Task: estimate the PBEsol on HSE06 geometries result for Au substituting for Al in wurtzite AlN (P63mc, No. 186) (charge -1, spin 1/2, about C3v symmetry, nucleus: N with 3 Al at 1.81 to 1.84 Å and 1 Au at 2.20 Å, 2.2 Å from the atom with the most spin, mean of 3 alike).
Answer: ¹⁴N isotropic hyperfine coupling constant 1.68 MHz, ¹⁴N anisotropic hyperfine constant b (A∥ = a + 2b) 3.18 MHz, CQ(¹⁴N) 1.66 MHz and atomic spin population (Voronoi partitioning) 0.063 electrons

Task: estimate the HSE06 result for C on B's site next to C on N's site in BN (F-43m) (charge +1, spin 1/2, about Cs symmetry, nucleus: N with 1 C at 1.52 Å and 3 B at 1.58 to 1.60 Å, 2.43 Å from the atom with the most spin).
Answer: ¹⁴N isotropic hyperfine coupling constant 2.52 MHz, ¹⁴N anisotropic hyperfine constant b (A∥ = a + 2b) 1.98 MHz, CQ(¹⁴N) 2.89 MHz, η_EFG 0.02, atomic spin population (Voronoi partitioning) 0.030 electrons and s-projected spin magnetization within the atom's PAW sphere 0.001 electrons

Task: estimate the r²SCAN on HSE06 geometries result for a complex of Mn substituting for Ga and the N vacancy in α-GaN (charge +3, spin 2, about Cs symmetry, nucleus: N with 1 Mn at 1.91 Å and 3 Ga at 1.97 to 1.99 Å, 1.91 Å from the atom with the most spin) (remark: in a test radical the isotropic part was over 25% off the all-electron value).
Answer: ¹⁴N isotropic hyperfine coupling constant -1.70 MHz and ¹⁴N anisotropic hyperfine constant b (A∥ = a + 2b) -1.50 MHz